Crystal; Space group; Case; Functional; Remark; Result
Al2Lu; Fd-3m; Al-Lu divacancy; RPBE; the same calculation in r2SCAN missed its lab check on diffusion in compounds; effective formation energy (stoichiometric crystal at 300 °C) 2.97 eV
wurtzite AlN; P63mc; Si on N's site, charge 0, spin 1/2, about C1 symmetry, nucleus: Al with 4 N at 1.87 to 1.90 Å, 4.84 Å from the atom with the most spin, mean of 2 alike; DD-PBE0 on HSE06 geometries; the sign means little, as η is near 1; quadrupole coupling eQVzz/h of ²⁷Al 2.16 MHz
H2S adsorbed on InP(100)-(2×2), ending in P dimers with one H each; -; coverage 0.72 per nm², intact; ωB97M-V//r2SCAN+rVV10; not checked against measurements; adsorption energy (negative if bound) -0.41 eV
gas-phase ion-pair formation e⁻ + Hf(NMe2)3(OH) → Hf(NMe2)3⁺ + OH⁻ + e⁻; -; -; ωB97M-V//ωB97X-D3(BJ); not checked against measurements; thermochemical threshold energy at 0 K 9.37 eV
Si; -; point defect Pt_Si, neutral, 1e20 defects/cm³; r2SCAN + T-matrix and Boltzmann transport; "this method missed its lab check; rough, as its electronic state depends on the k-points; rough, as an atom is too loosely held to be harmonic"; "mean phonon-defect scattering rate from the force-constant change alone (1 THz) 1100 ns⁻¹; mean phonon-defect scattering rate from the force-constant change alone (1.5 THz) 110 ns⁻¹; mean phonon-defect scattering rate from the force-constant change alone (2 THz) 66 ns⁻¹; mean phonon-defect scattering rate from the force-constant change alone (3 THz) 50 ns⁻¹; mean phonon-defect scattering rate from the force-constant change alone (4 THz) 83 ns⁻¹; mean phonon-defect scattering rate from the force-constant change alone (6 THz) 95 ns⁻¹"
InGaZnO4 in a low-density amorphous state at 5.24 g/cm³; -; "Ga atom (bonded to 4 O; 3.37 Å from the defect) at interstitial H (charge -1; as H on metal; nearest metals Ga at 1.6 Å, Zn at 1.7 Å, In at 3.3 Å, Ga at 3.4 Å and In at 3.4 Å)"; HSE06 on r2SCAN geometries; "such values missed their lab check; a learned potential made the glass; usually not the lowest form at this charge"; quadrupole coupling C_Q of ⁷¹Ga -13.7 MHz
GaAs; -; point defect O_As, charge -1, O relaxed off the site; HSE06; from a small supercell, whose images affect the defect strongly; "distance from O to Ga (the 2 nearest Ga among the neighbors of O and of its starting site) 1.95 Å; stretching force constant between O and Ga (the 2 nearest Ga among the neighbors of O and of its starting site) 6.5 eV/Å²; distance from O to Ga (the 3rd nearest Ga among the neighbors of O and of its starting site) 2.03 Å; stretching force constant between O and Ga (the 3rd nearest Ga among the neighbors of O and of its starting site) 3.5 eV/Å²; distance from O to Ga (the 4th nearest Ga among the neighbors of O and of its starting site) 3.15 Å; stretching force constant between O and Ga (the 4th nearest Ga among the neighbors of O and of its starting site) 0.2 eV/Å²"
perovskite SrTiO3 with 1 Ti replaced by Ta and 1 O by N in a supercell of 8 formula units; -; lowest arrangement found, stress-free, space group P1, pseudocubic axes a ≤ b ≤ c; PBEsol; "not checked against measurements; omits the quantum motion that keeps real SrTiO3 non-polar; includes local shifts around the defects"; "mean polar displacement of Ti along a 0.037 Å; mean polar displacement of Ti along b 0.046 Å; mean polar displacement of Ti along c 0.070 Å"
single Au atom on S-deficient freestanding monolayer 1H-MoS2, two neighbouring S atoms removed from the top surface; -; at the transition state for passing through; r2SCAN+rVV10; -; deformation energy of the sheet 5.42 eV
N_S in free-standing monolayer 2H-MoS2 under 4% biaxial tensile strain; -; -; r2SCAN+rVV10; -; most stable charge with Fermi level in mid gap 0.00 e
CCHC/HfSi(210) (Si termination, lattice parameters b < c < a); -; -; r2SCAN+rVV10//rev-vdW-DF2; the same calculation in rev-vdW-DF2 missed its lab check; formation energy (against CH4(g) and H2(g)) 4.61 eV
hydroxylated monoclinic ZrO2(-111) facet bearing 4.5 bridging OH groups per square nanometer; -; "reaction C6H6N* + H2O → aniline + OH* at a full inhibitor layer of aniline (bound by aniline + OH* → C6H6N* + H2O; 2.3 per nm²), 1.33 nm² cell, gas at 10 Pa"; transition-state theory on r2SCAN+rVV10; this method missed its lab check on layers' densities and losses; "log10 of the net rate per site in s⁻¹, ignoring competing reactions (150 °C) 0.9; log10 of the net rate per site in s⁻¹, ignoring competing reactions (250 °C) 4.1; log10 of the net rate per site in s⁻¹, ignoring competing reactions (350 °C) 4.5; log10 of the net rate per site in s⁻¹, ignoring competing reactions (450 °C) 4.4"